Relaxed structures from a DFT study of the aqueous cleavage of the Sn-O bond of Sn(OH)F2-OSn(OH)3 (a cluster model of SnO2) by HF; 3 further explicit waters

They can include metastable forms and fragments. Learned potentials proposed many of the starting structures.

The reactants' complex (3 F, 11 H, 8 O and 2 Sn atoms, singlet), relaxed in B3LYP-D4 in a continuum of water:
24
pbc="F F F"
O 0.753 -1.672 0.365
Sn 1.613 0.138 0.18
O 3.212 -0.647 -0.845
O 0.866 1.233 -1.336
O -0.116 0.837 1.246
Sn -2.181 0.697 0.962
O -1.685 1.263 -1.07
F -2.361 2.622 1.425
F -2.376 0.09 2.852
F 2.79 -2.105 -2.748
O -4.104 0.541 0.447
O 2.639 1.018 1.634
O -1.79 -1.352 0.329
H -0.797 -1.601 0.333
H 3.88 0.023 -1.067
H -0.688 1.261 -1.299
H 1.277 1.012 -2.188
H -2.151 0.758 -1.758
H -4.348 -0.38 0.258
H 1.164 -2.342 -0.205
H 3.589 0.839 1.535
H 0.114 1.287 2.077
H -2.264 -2.029 0.843
H 2.964 -1.491 -1.969

The products' complex (3 F, 11 H, 8 O and 2 Sn atoms, singlet), relaxed in B3LYP-D4 in a continuum of water:
24
pbc="F F F"
O 2.129 -1.494 -2.821
Sn 1.645 -0.315 -1.288
O 3.346 0.769 -1.143
O 1.704 -0.893 0.645
O 0.349 1.211 -1.524
Sn -2.06 0.277 1.706
O -0.207 -1.472 -1.372
F -2.314 -0.599 3.477
F -4.015 0.263 1.321
F -2.17 2.074 2.552
O -1.8 1.341 -0.153
O -1.639 -1.442 0.735
O 0.044 0.404 2.092
H 3.043 -1.321 -3.101
H 3.709 0.981 -2.018
H 2.585 -0.743 1.029
H -0.08 -2.406 -1.61
H 0.705 -0.132 1.51
H -0.913 1.276 -0.673
H -2.035 2.284 -0.109
H -0.794 -1.457 -0.527
H -2.437 -1.978 0.594
H 0.809 2.066 -1.495
H 0.396 1.307 2.172

An intermediate (3 F, 11 H, 8 O and 2 Sn atoms, singlet), relaxed in B3LYP-D4 in a continuum of water:
24
pbc="F F F"
O 0.467 1.653 -1.216
Sn -1.293 1.584 -0.233
O -3.042 1.706 -1.181
O -1.097 3.483 0.436
O -1.305 -0.445 -1.003
Sn -0.013 -2.046 -0.782
O 0.128 -1.528 1.297
F -0.056 -2.436 -2.723
F -1.509 -3.278 -0.371
F 1.361 -3.429 -0.431
O 1.603 -0.661 -1.107
O 2.76 -0.821 1.35
O -1.24 0.634 1.552
H 0.977 2.452 -1.002
H -3.388 2.612 -1.13
H -1.869 3.76 0.955
H 1.069 -1.322 1.538
H -0.41 -0.683 1.51
H 2.215 -0.653 -0.325
H 1.255 0.296 -1.196
H 3.029 -0.01 1.811
H 3.454 -1.472 1.542
H -1.019 1.241 2.277
H -2.075 -0.637 -1.565

An intermediate (3 F, 11 H, 8 O and 2 Sn atoms, singlet), relaxed in B3LYP-D4 in a continuum of water:
24
pbc="F F F"
O -1.447 1.242 0.726
Sn -1.223 -0.755 0.737
O -2.274 -0.815 -1.172
O -0.107 -0.757 2.603
O 0.419 -1.247 -0.189
Sn 1.311 -0.217 -1.675
O 0.549 1.755 -0.936
F 2.231 -1.843 -2.381
F 2.856 0.165 -0.42
F 2.211 0.928 -3.046
O -2.619 -1.94 1.461
O 2.233 0.241 2.214
O -0.377 -0.416 -2.829
H -1.308 1.632 1.605
H -1.607 -0.61 -1.935
H 0.822 -0.333 2.487
H -0.225 1.703 -0.295
H 2.288 1.176 2.464
H -2.426 -2.185 2.382
H 0.271 2.347 -1.655
H -0.535 -0.341 3.372
H 2.458 0.215 1.253
H -3.037 -0.22 -1.267
H -0.465 0.276 -3.503

An intermediate (3 F, 11 H, 8 O and 2 Sn atoms, singlet), relaxed in B3LYP-D4 in a continuum of water:
24
pbc="F F F"
O -0.802 1.513 1.03
Sn -0.917 -0.519 0.686
O -1.672 -0.321 -1.217
O 0.053 -0.989 2.686
O 0.946 -0.765 0.023
Sn 2.003 0.364 -1.213
O 1.306 2.179 -0.215
F 3.635 0.403 -0.063
F 2.852 1.649 -2.48
F 2.687 -1.169 -2.294
O -2.629 -0.891 1.671
O -0.953 -2.767 0.517
O 0.299 0.505 -2.579
H -0.784 1.735 1.975
H -0.582 0.224 -2.113
H -0.431 -0.671 3.468
H 0.437 2.017 0.326
H -1.821 -3.158 0.312
H -3.074 -0.054 1.878
H 1.155 2.937 -0.804
H 0.967 -0.666 2.776
H -0.331 -3.115 -0.145
H -2.501 0.183 -1.245
H 0.158 1.379 -2.98

An intermediate (3 F, 11 H, 8 O and 2 Sn atoms, singlet), relaxed in B3LYP-D4 in a continuum of water:
24
pbc="F F F"
O 2.222 -1.783 0.922
Sn 0.426 -0.906 1.117
O -1.499 -0.231 1.044
O 1.236 1.086 1.419
O 0.462 -0.403 -0.957
Sn -0.133 1.268 -2.097
O 0.778 2.418 -0.687
F -1.105 0.027 -3.32
F 1.508 1.12 -3.218
F -0.835 2.836 -3.113
O -1.931 1.33 -0.889
O -0.472 -2.85 0.457
O 0.262 -1.287 3.087
H 2.641 -1.55 0.078
H -1.839 0.707 -0.061
H 0.905 1.532 2.217
H -1.816 0.057 1.915
H 0.331 3.269 -0.556
H 0.038 -3.646 0.692
H -2.743 1.072 -1.359
H 1.055 1.712 0.613
H -1.384 -3.006 0.761
H 1.092 -1.644 3.442
H 0.802 -1.128 -1.507
